DFT results

When the (110) surface of WSnTe4 (Imma) (5.6 Å film) is calculated with r²SCAN, the density of states within about 0.2 eV of the Fermi level is 0.461 states/eV per atom.